PET-MAD-S 1.6 (machine-learned potential) gives Sn2GeSi (space group C2, monoclinic) a frequency of the lowest Γ-point optical mode (negative values denote imaginary frequencies) of 59.93 cm-1. PET-OMat-S (machine-learned potential) gives MoPt3 (space group Pmmn, orthorhombic) a frequency of the lowest Γ-point optical mode (negative values denote imaginary frequencies) of 72.92 cm-1.